HSE06 on r2SCAN geometries predicts that a Ga atom (bonded to 4 O at 1.82 to 1.89 Å) (the higher in coupling of 2 such) in amorphous InGaZnO4 (cooled at 270 K/ps) (defect-free, quenched sample 8) (remark: such values missed their lab check; a learned potential made the glass) has a C_Q (e²qQ/h) of ⁷¹Ga of 20.7 MHz. LAK on r2SCAN geometries gives a Ga atom (with a share of the trapped electrons; neighbours O at 1.84, 1.89 and 1.94 Å; nearest metal Ga at 2.46 Å; 1.8 Å from the defect) at an O vacancy holding one H (charge -1; as H on metal; the missing O was bonded to 3 Ga; nearest metals Ga at 1.3 Å, Ga at 1.8 Å, Ga at 2.5 Å, Ga at 3.0 Å and Ga at 3.1 Å) in Ga2O3 in the amorphous phase (remark: such values missed their lab check; a learned potential made the glass; metals trap two of the electrons, and in HSE06 such forms are almost never as stable as charge +1) a C_Q (e²qQ/h) of ⁷¹Ga of -32.8 MHz and an electric field gradient asymmetry parameter of 0.17. HSE06 on r2SCAN geometries predicts that a Ga atom (bonded to 6 O at 1.88 to 2.16 Å) in amorphous mixed oxide of indium, gallium and zinc in the atomic proportions 2:2:1 (defect-free, quenched sample 5) (remark: such values missed their lab check; a learned potential made the glass) has a C_Q (e²qQ/h) of ⁷¹Ga of -25.5 MHz. LAK on r2SCAN geometries gives a Ga atom (bonded to 4 O at 1.85 to 1.87 Å) in amorphous mixed oxide of indium, gallium and zinc in the atomic proportions 1:2:1 (defect-free, quenched sample 4) (remark: such values missed their lab check; a learned potential made the glass) a C_Q (e²qQ/h) of ⁷¹Ga of 8.0 MHz. r2SCAN meta-GGA predicts that a Ga atom (bonded to 5 O; to 6 O without the defect; 2.22 Å from the defect) at an O vacancy holding one H (charge -1; as H on metal; the missing O was bonded to 2 Ga and 1 Zn; nearest metals Zn at 1.2 Å, Ga at 1.8 Å, Ga at 2.2 Å, Zn at 3.1 Å and Zn at 3.6 Å) in amorphous mixed oxide of indium, gallium and zinc in the atomic proportions 1:3:2 (remark: such values missed their lab check; a learned potential made the glass; metals trap two of the electrons, and in HSE06 such forms are almost never as stable as charge +1; includes a lasting rearrangement of the glass) has a C_Q (e²qQ/h) of ⁷¹Ga of -10.9 MHz and an electric field gradient asymmetry parameter of 0.67.